Simulation summary

In2TaNbP4I4, sheet, on the lattice of In2TaNbP4Br4 by LDA (remark: doubtful) -> CBM depth below vacuum 5.3 eV
aluminum thiophosphate (AlPS₄), 2D slab by HSE06 -> CBM depth below vacuum 3.7 eV
tin(II) telluride (SnTe), 2D slab, +1.5% uniaxial strain in its plane, at right angles to a shortest lattice vector by HSE06@PBE (remark: doubtful: the k-points may have missed a band edge, or a crossing of bands) -> CBM depth below vacuum 3.3 eV
stannous oxide (SnO), 2D slab by PBE -> CBM depth below vacuum 2.3 eV
aluminum monoselenide (AlSe), 2D slab, +1.5% uniaxial strain along a shortest lattice vector, other dimensions held by PBEsol -> CBM depth below vacuum 3.6 eV
molybdenum ditelluride (MoTe₂), 2D slab by revPBE -> CBM depth below vacuum 3.7 eV
GaSe, sheet by SCAN -> CBM depth below vacuum 3.6 eV
SnW₃Se₆Te₂, 2D slab by PBEsol (remark: doubtful) -> CBM depth below vacuum 4.5 eV